Compound	Space group	System	Method	Result	measured
In5GaAl4As2Sb8	C2	-	PET-OMAD-S (machine-learned potential)	bulk modulus B0 47 GPa	-
(010)-oriented Li2CuO2 surface	Immm	3.7 Å thin film	MACE-MPA-0 (machine-learned potential)	surface energy per unit area 0.66 J m⁻²	-
Td-WTe2	-	-	LDA	average DOS within approximately ±0.4 eV of the Fermi level 0.298 states/eV per atom	-
Li2TaNbO6	C2	-	BLYP	calculated bandgap 3.64 eV	-
PbSe	Cmcm	sheet, 3 layers	HSE06@PBE	calculated direct band gap 1.438 eV	bulk PbSe (rocksalt, Fm-3m): smallest direct gap = 0.29 eV (300 K)
Pt4SeS7	P3m1	-	LDA	hole eff. mass (directional harmonic avg.) 0.853 m_e	-
MgInAlO4	R3m	(11-20) surface, 6.6 Å film	PBEsol	CBM depth below vacuum 4.00 eV	-
Sn2SeTe	P21/m	sheet, 1 layer	r²SCAN+rVV10	⟨dNN⟩ 2.792 Å; vertical height h between the lowest and highest atoms 3.080 Å; lattice parameter along the a axis 4.357 Å; unit-cell parameter b 9.070 Å	-